compound; symmetry; system; method; remark; surface energy [J/m²]
HfTi₂C₃; I4/mmm; (100) face, 9.4 Å film; DFT-HSE06; doubtful: it includes the strain energy of another functional's geometry; 3.73
Sr₂FeO₃; Immm; (010) face, 7.6 Å film; DFT-PBEsol; -; 0.97
SrLaAgIn; F4̄3m; (110) face, 8.2 Å film; vdW-DF; doubtful: it includes the strain energy of another functional's geometry; 0.72
TiMo₈; C2/m; (100) face, 12.0 Å film; DFT-HSE06; doubtful: it includes the strain energy of another functional's geometry; 3.39
Pt₄AuCu; P4/mmm; (110) face, 3.9 Å film; vdW-DF3-opt2; doubtful: it includes the strain energy of another functional's geometry; 2.10
Ca5Au2; C2/c; (001) surface, 3.8 Å film; PET-MAD-S 1.6 (machine-learned potential); -; 0.68
GaAl₃N₂P₂; P3m1; (112̄0) face, 3.5 Å film; DFT-PBEsol; -; 0.50
NiGeO3; R-3; (0001) surface, 18.2 Å film; vdW-DF-cx; doubtful: it includes the strain energy of another functional's geometry; 1.19
Pb₄S₃Se; Pmmn; (001) face, 16.8 Å film; PET-OMat-S (machine-learned potential); -; 0.27
Zn2STe; R3m; (11-20) surface, 4.0 Å film; DFT-PBEsol; -; 0.25
Y₃AuZn₂; P3̄m1; (112̄0) face, 12.5 Å film; HSE12; doubtful: it includes the strain energy of another functional's geometry; 1.14
TaFeB; P6̄2m; (101̄0) face, 20.5 Å film; vdW-DF2; doubtful: it includes the strain energy of another functional's geometry; 3.02
TiNb₂Ru₃; P3̄m1; (112̄0) face, 6.6 Å film; AM05; doubtful: it includes the strain energy of another functional's geometry; 2.45
Hf₆GaBi₂; P6̄2m; (101̄0) face, 6.6 Å film; SevenNet-l3i5 (machine-learned potential); -; 0.83
CdGePAs; Cc; (010) face, 12.4 Å film; DFT-PBEsol; -; 0.64
IrO₂ (iridium(IV) oxide); P4₂/mnm; (100) face, 4.5 Å film; PET-OMat-S (machine-learned potential); -; 1.81
Cd₃HgZnS₅; R3m; (112̄0) face, 6.1 Å film; PBEsol+D3; doubtful: it includes the strain energy of another functional's geometry; 0.67
CaRuAsF; P4/nmm; (100) face, 6.0 Å film; DFT-HSE06; doubtful: it includes the strain energy of another functional's geometry; 1.31
TiMn₂Sb; Fm3̄m; (110) face, 6.4 Å film; BEEF-vdW; doubtful: it includes the strain energy of another functional's geometry; 1.65
CsK2Cl3; Immm; (010) surface, 6.6 Å film; optPBE-vdW; doubtful: it includes the strain energy of another functional's geometry; 0.18
anticotunnite dilithium sulfide; -; (010) face, 3.8 Å film; DFT-HSE06; -; 0.43
NiAu₂Sn₄; C2/m; (001) face, 11.5 Å film; DFT-PBEsol; -; 0.97
Rh₅NiIn₆; P2/m; (001) face, 6.8 Å film; DFT-r2SCAN; -; 1.17
IrRhPd; P3̄m1; (101̄0) face, 4.7 Å film; PET-OMAD-S (machine-learned potential); -; 2.32
V₈Sn; I4/mmm; (101) face, 11.5 Å film; DFT-HSE06; doubtful: it includes the strain energy of another functional's geometry; 2.29
TaPdZn₂; P4/mmm; (110) face, 4.1 Å film; optB86b-vdW; doubtful: it includes the strain energy of another functional's geometry; 1.79
TaPd; P4/nmm; (100) surface, 4.9 Å film; WC; doubtful: it includes the strain energy of another functional's geometry; 2.82
Sc₄PdGa₃; P4/mmm; (110) face, 11.7 Å film; GAM; doubtful: it includes the strain energy of another functional's geometry; 1.43
ZrTiN2; C2/m; (010) surface, 4.7 Å film; DFT-PBEsol; -; 2.96
Sn₄SbP₂; R3̄m; (101̄1) face, 10.5 Å film; SG4; doubtful: it includes the strain energy of another functional's geometry; 0.54
Fe₇Co₂; P3̄m1; (0001) face, 21.8 Å film; EAM (force field); -; 1.98
In2PAs; Pca21; (110) surface, 10.3 Å film; AM05; doubtful: it includes the strain energy of another functional's geometry; 0.64